Simulation summary

Neutral V_W in W-Mn compound WMn2 (Fd-3m) (24-atom supercell, W-rich conditions) was studied in DFT (r2SCAN), where its formation energy equals 3.75 eV.
Neutral Zr_Ag in Zr-Ag-Zn compound ZrAgZn2 (P4/mmm) (32-atom simulation cell, with respect to the elemental phases) was studied in PET-MAD-S 1.6 (machine-learned potential), where its formation energy equals 0.01 eV.